Calculated properties

A surface Si atom (bonded to 3 N, and to O of the adsorbate; 0.2 Å below the adsorbate-free surface's top heavy atom) beside intact adsorbed HCOOH on bare β-Si₃N₄ (0001) surface (adsorbed at an areal density of 0.67/nm²) was studied in r2SCAN+rVV10 (remark: the surface is metastable, as it has a lower form; at best metastable, as a reacted form is lower), where its shortest Si–N bond length equals 1.63 Å, its max. Si-N bond distance equals 1.83 Å and its length of the Si-O bond to the adsorbed species equals 1.65 Å.